MACE-MPA-0 (machine-learned potential) run on tetragonal EuSb₂O₄I in P4/mmm finished: elastic constant C44 = 17.25 GPa, Poisson's ratio (Voigt–Reuss–Hill average) = 0.328, longitudinal acoustic velocity (polycrystalline average) = 4.179 km/s, aggregate shear-wave velocity V_S = 2.116 km/s, elastic Debye temperature θ_D = 268.3 K
MACE-MPA-0 (machine-learned potential) run on PdNiSi2 in Cm (remark: without LO-TO splitting) finished: highest Γ-point phonon frequency = 319 cm^-1